Computed values

We ran transition-state theory on r2SCAN+rVV10 on a single Mo adatom on the Ir(100) surface (remark: this method missed its lab check on barriers) and found that its adatom hop rate per path along the easy diffusion direction at 25 °C is 5.3e-11 s⁻¹, its adatom hop rate per path along the easy diffusion direction at 100 °C is 2.1e-06 s⁻¹, its adatom hop rate per path along the easy diffusion direction at 250 °C is 0.35 s⁻¹ and its adatom hop rate per path along the easy diffusion direction at 400 °C is 280 s⁻¹.